Computed values

* orthorhombic GeHfO3 in Amm2: PBE me* 0.57 mₑ
* boron arsenide, 2D sheet: PBEsol frequency of the lowest Γ-point optical mode (negative values denote imaginary frequencies) 173.4 1/cm